First-principles data

As vacancy near the HfO2/In-terminated InAs(001) interface, 5.0 Å deep in InAs, measured from interface 1 (upper cation-terminated (001) face of InAs against HfO2), 4 In neighbours; TASK (remark: one site in one model; the same calculation in HSE06 missed its lab check); (+1/-1) charge transition level above the VBM of InAs 0.47 eV